First-principles data

r2SCAN meta-GGA run on CdP2 (Pna21, No. 33), Te_P (site 2 of 2), site fraction 1/16 finished: lattice constant a = 10.05 Å, b-axis length = 5.457 Å, length of lattice vector c = 5.297 Å, average of the 2 shortest interatomic distances from the doping site = 2.603 Å, atomic volume change ΔΩ/Ω_0 = 3.459 %
r2SCAN meta-GGA run on Mg3CdPt6Si2 (R3m) finished: mixing energy relative to Mg2Pt3Si and Cd2Pt3Si in the R-3m structure = -3.615 meV/atom
GGA-PBEsol run on Y2SiSe (R-3m, No. 166) finished: cell volume per atom = 23.7 Å³ per atom
r2SCAN meta-GGA run on Rh3V (Pm-3m, No. 221) finished: density of states N(E) averaged over approximately E_F ± 0.4 eV = 0.671 states/eV per atom
TM run on Au2SiO3 (Cc, No. 9) finished: calculated E_gap = 1.11 eV
GGA-PBEsol run on CoLa2Ba (R-3m, No. 166), (11-20) slab, thickness t = 4.0 Å finished: γ_surf = 0.72 J m⁻²
r2SCAN meta-GGA run on Mg2NbRh4In (P4/mmm), Pt substituting for Rh, 1 in 16 finished: energy of substitution = -0.03 eV
HSE12s run on BiAuPd4Mg2 (R-3m, No. 166), (11-20) slab, thickness t = 4.5 Å finished: calculated E_gap = 0.00 eV
r2SCAN+rVV10 run on Ga2In2PSb3 (P3m1, No. 156), P_i^{×}, 32-atom host supercell, chemical potentials taken from the elemental phases (remark: doubtful) finished: formation energy = 2.27 eV
PET-MAD-S 1.6 (machine-learned potential) run on V8TiHfSi6 (C2, No. 5), Hf_V^{×}, 32-atom host supercell, chemical potentials taken from the elemental phases finished: formation energy = 0.13 eV
r2SCAN meta-GGA run on Co5Fe (P4/mmm, No. 123) finished: total magnetic moment per atom = 1.94 μ_B/atom
optPBE-vdW run on ε-In2S3, (11-20) slab, thickness t = 13.1 Å finished: electron affinity χ = 6.08 eV
HSE06 hybrid DFT run on Ba2MgF6, (100) film, about 8 Å thick (on the ordered crystal's own axes), with Cl for the outermost F finished: calculated minimum direct band gap = 6.395 eV
HSE06 hybrid DFT run on ZnIn2GeO6 (R3), neutral Cu interstitial, 40-atom cell finished: calculated largest spacing between adjacent energy levels near the Fermi level = 1.838 eV, calculated energy gap between occupied and unoccupied states = 0.000 eV
r2SCAN meta-GGA run on Ba2Au3InGa4 (P-4m2), neutral Au vacancy (5-fold site), 30-atom cell finished: density of states N(E) averaged over approximately E_F ± 0.4 eV = 0.477 states/eV per atom
HSE06 hybrid DFT run on PdScP (Pnma, No. 62), Pd_P^{×}, 24-atom host supercell finished: calculated energy gap between occupied and unoccupied states = 0.000 eV